DFT results

Compound	Space group	Case	Functional	Remark	Calculated bandgap energy [eV]
Al6Si5	R-3c	-	DFT-HSE06	-	1.0
Hf3Zr2S6Se4	P3m1	at 2 GPa	r²SCAN+D3(BJ)	-	0.4
TeSe2	C2/m, monoclinic	-	HSE06+D3(BJ)	-	1.1
TiCoIrAl	Pmmm, orthorhombic	using the TiCoNiAl cell parameters	HLE17	-	0.0
SrLaAgSeTe2	Cmcm, orthorhombic	-	r²SCAN+SOC	-	1.3
ordered Na0.5Li0.5AlO2	R-3m, rhombohedral	superlattice with 2/2 periodicity	GW (G₀W₀@r²SCAN)	-	8.3
Ba2LaRuO6	P-1	+1% biaxial strain in the (100) plane	TPSSh	not the ground state	1.5
Cs2KRbAu4Se4	Imm2	+1% uniaxial strain along [100]	DFT-r2SCAN	-	2.1
CsNO3	Pmmn, orthorhombic	ε_biax = +2% in the (100) plane, all other strains zero	r²SCAN0	-	6.3
SrGeBr6	Fm-3m, cubic	-	r²SCAN+rVV10+SOC	-	0.6
Al7P2As3Sb2	R3m, rhombohedral	(10-10) in-plane biaxial strain of +1.5%	DFT-HSE06	-	0.8
Ca2MoO5	C2, monoclinic	at 3 gigapascals	DFT-PBEsol	-	2.9